First-principles data

gas-phase Mo(CO)4(N2) fragmentation yielding Mo(CO)4 and N2 | ωB97M-V//ωB97X-D3(BJ) (remark: not checked against measurements) | bond dissociation energy D_0: 0.75 eV
amorphous In-Ga-Zn oxide (In:Ga:Zn = 5:1:6), Ga atom (neighbours O at 1.84, 1.85, 1.86 and 1.87 Å; nearest metal Zn at 2.96 Å; 4.48 Å from the defect) at an O vacancy holding two H (charge +1; as one H on metal and a hydroxyl; the missing O was bonded to 2 In and 1 Ga; nearest metals Ga at 1.9 Å, In at 2.4 Å, In at 2.5 Å, Zn at 3.2 Å and Zn at 3.7 Å) | r2SCAN (remark: not checked against measurements; a learned potential made the glass; this method's Ga and In couplings were 30 to 70% too small in two measured radicals; the isotropic part lacks core polarization; this form is never the stable one in HSE06) | Fermi contact term of the ⁶⁹Ga nucleus: 79.0 MHz | ⁶⁹Ga principal HFCC (smallest in magnitude): 75.5 MHz | intermediate-magnitude principal value of the ⁶⁹Ga hyperfine tensor: 75.9 MHz | largest-magnitude principal value of the ⁶⁹Ga hyperfine tensor: 85.6 MHz
one Mg atom on free-standing graphene with a 21.8° tilt boundary of pentagons and heptagons, where it lands | r2SCAN+rVV10 (remark: this method missed its lab check) | normal distance to the central plane of the 2D layer: 1.94 Å
RuO4* → RuO3* + O* on the Al-terminated RuAl(100) surface | harmonic transition-state theory on RPBE//rev-vdW-DF2 (remark: the surface itself rearranges; the barrier may be too low, as DFT didn't follow the whole path) | log10 of the forward rate coefficient in s⁻¹ at 200 °C: 5.7 | log10 of the forward rate coefficient in s⁻¹ at 300 °C: 7.0 | log10 of the forward rate coefficient in s⁻¹ at 400 °C: 8.0